Q: What does RPBE//r2SCAN+rVV10 give for the reaction Ga* + 3 HCl(g) + 2 PMe3(g) → Ga vacancy holding 3 H + GaCl3(PMe3)2(g) at a top Ga atom (originally bonded to 3 O) on bare β-Ga2O3(010) (1.37 nm² cell) (remark: not checked against measurements; the surface is metastable, as it has a lower form)?
A: The overall reaction energy per atom removed is -5.26 eV.

Q: What does transition-state theory on r2SCAN+rVV10 give for the reaction N-H* + RuO4 → N* and (RuO4·H)* on TiN(111) capped with a complete NH layer in place of the next N layer (0.93 nm² cell, gas at 10 Pa) (remark: this method missed its lab check on sticking probabilities; a structure isn't fully relaxed; includes a rearrangement of the surface)?
A: The base-10 logarithm of the Arrhenius A factor for reaction from the adsorbed precursor state in s⁻¹ at 250 °C is 13.1 and the log10 of the surface reaction rate constant relative to the adsorbed state, k in s⁻¹, T = 250 °C is 9.8.

Task: estimate the HSE06 result for C substituting for O together with added F near the amorphous SiO2/amorphous InGaZnO4 interface (structural model 2) (2.0 Å into the amorphous InGaZnO4 from interface 1) (remark: one site in one model; a metastable level; the glass itself may hold the carrier; includes a wider rearrangement of the stack; this method missed its lab check).
Answer: defect level (+2/+1) above EV of a-InGaZnO4 1.99 eV

Q: What does RPBE give for a single Co adatom on Mo(110) with W in a quarter of its top layer (remark: not checked against measurements; functionals disagree on its spin; the added element's arrangement is assumed)?
A: The hopping barrier along the easiest diffusion direction is 0.558 eV.

Q: What does transition-state theory with Eckart tunneling on ωB97M-V//ωB97X-D3(BJ) give for the gas-phase reaction between MoO2Cl2 and SiH4 yielding the addition product MoH(O)(SiH3O)Cl2 (remark: not checked against measurements; may be far slower at low pressure)?
A: The log₁₀ reaction probability per collision (100 °C, high-pressure limit) is -16.7, the log₁₀ reaction probability per collision (200 °C, high-pressure limit) is -14.0, the log₁₀ reaction probability per collision (300 °C, high-pressure limit) is -12.3 and the log₁₀ reaction probability per collision (400 °C, high-pressure limit) is -11.1.

Q: What does r2SCAN-D4//ωB97X-D3(BJ) give for the gas-phase dissociative electron attachment e⁻ + Al(tBu)Cl2 → Al(tBu)Cl + Cl⁻ (remark: not checked against measurements)?
A: The thermochemical threshold Eth(0 K) is 1.39 eV.

Q: What does r2SCAN + harmonic transition-state theory give for an As dangling bond (backed by one Al, one Ga and one In) near the interface of Al$_{2}$O$_{3}$ on As-terminated In$_{0.5}$Ga$_{0.5}$As(001) (1.1 Å into the In0.5Ga0.5As from interface 1, the upper As-terminated (001) face of In0.5Ga0.5As against Al2O3, total charge 0, reaction: among the atoms of As• + H2O, a step that breaks O-H and forms As-H) (remark: one path at one site in one model; a more direct path may be much lower; may include a change elsewhere in the stack; only H's modes are counted; no tunnelling; not checked against measurements)?
A: The kf,H/kf,D at 125 °C is 4.4 and the kf,H/kf,D at 400 °C is 2.4.

Task: estimate the r2SCAN+rVV10 result for aluminum and tantalum co-doped o-Hf0.5Zr0.5O2 (Pbcn), dopant contents 6.25% Al and 6.25% Ta of cation sites (stress-free, one quasi-random Hf14Zr14Al2Ta2O64 cell).
Answer: effective coordination number of aluminum 5.9, average first-shell bond length of Al 1.951 angstrom, effective coordination number of hafnium 5.7, average first-shell bond length of Hf 2.076 angstrom, effective coordination number of zirconium 5.8 and average first-shell bond length of Zr 2.095 angstrom